Calculated properties

formula & space group & system & method & remark & E$_{form}$ [eV] \\
\hline
Al$_{3}$InZn$_{2}$O$_{8}$ & P1 & neutral aluminum vacancy (V$_{Al}$) (site 1 of 3), 28-atom cell, from the pure elements & BLYP+D3 & doubtful: it includes the strain energy of another functional's geometry & 12.0 \\
Ga$_{4}$TeSe$_{2}$S & P3m1 & neutral gallium vacancy (V$_{Ga}$) (site 2 of 4), 32-atom cell, from the pure elements & PBE+D4 & doubtful: it includes the strain energy of another functional's geometry & 1.2 \\